Calculated properties

Compound & Symmetry & Theory & Shear modulus (VRH average) [GPa] & Young's modulus (Voigt–Reuss–Hill average) [GPa] & Elastic stiffness coefficient c11 [GPa] & Elastic stiffness coefficient c12 [GPa] & Elastic stiffness coefficient c44 [GPa] & VRH Poisson's ratio \\
\hline
NpS & #225 & PET-OMat-S (machine-learned potential) & 44.00 & 112.4 & 230.3 & 11.25 & 21.29 & 0.278 \\